Simulation summary

| crystal | system | functional | remark | energy difference from the polar Pca2_1 phase, E − E(Pca2_1) [meV per formula unit] |
|---|---|---|---|---|
| t-HfO2:Yb (P42/nmc) with 12.5% Yb on the cation sublattice and 3.12% charge-compensating V_O on the O sublattice | fully relaxed, single Hf28Yb4O62 SQS | DFT-r2SCAN | the same calculation in r2SCAN+rVV10 missed its lab check; the tetragonal cell is distorted, and is tetragonal only on average | -4.9 |